Simulation summary

[transition-state theory on PBEsol] a single Si adatom on 4H-SiC(0001), with one H on each top Si atom (remark: the same calculation in r2SCAN+rVV10 missed its lab check on barriers; the adatom is metastable, as it's lower once it enters or rearranges the surface; it has partly or wholly broken a bond of the surface; the prefactor is assumed, and may be tenfold off): k_hop per path along the easiest direction (T = 25 °C) = 0.030 s⁻¹, k_hop per path along the easiest direction (T = 100 °C) = 28 s⁻¹, k_hop per path along the easiest direction (T = 250 °C) = 75000 s⁻¹, k_hop per path along the easiest direction (T = 400 °C) = 6.4e+06 s⁻¹
[DFT-HSE06] α-Al2O3 in R-3c, no. 167, mercury-for-aluminum substitution (Hg_Al), charge 0, spin 1/2, about C1 symmetry, nucleus: O with 3 Al at 1.80 to 1.92 Å and 1 Hg at 2.09 Å, 2.83 Å from the atom with the most spin: smallest-magnitude principal value of the ¹⁷O hyperfine tensor = 4.54 MHz, ¹⁷O principal hyperfine coupling constant (middle by magnitude) = 4.69 MHz, principal component of A(¹⁷O) with the largest absolute value = -16.6 MHz, core spin-polarisation contribution to A_iso(¹⁷O) = 5.51 MHz
[LAK on r2SCAN geometries] amorphous 1:1:4 indium-gallium-zinc oxide, Zn atom (bonded to 4 O; to 5 O without the defect; 2.33 Å from the defect) at interstitial H (charge +1; as a hydroxyl; nearest metals Zn at 2.3 Å, Ga at 2.4 Å, Zn at 2.5 Å, Ga at 2.6 Å and Zn at 3.1 Å) (remark: such values missed their lab check; a learned potential made the glass; includes a lasting rearrangement of the glass; the sign means little, as η is near 1): zinc-67 quadrupolar coupling C_Q = -10.0 MHz
[DFT-r2SCAN] amorphous 3:1:2 indium-gallium-zinc oxide, O atom (bonded to 2 In, 1 Ga and 1 Zn; 3.82 Å from the defect) at interstitial H (charge -1; as a hydroxyl; nearest metals Zn at 2.6 Å, In at 2.8 Å, Ga at 2.8 Å, In at 2.8 Å and Zn at 2.9 Å) (remark: such values missed their lab check; a learned potential made the glass; it may ionize in a larger cell; metals trap two of the electrons, and in HSE06 such forms are almost never as stable as charge +1): ¹⁷O quadrupole coupling C_Q (eQV_zz/h) = 4.45 MHz, electric-field-gradient (EFG) asymmetry η = 0.65